B3PW91 run on SrMoSe4 (I41/amd) finished: calculated smallest direct gap = 1.741 eV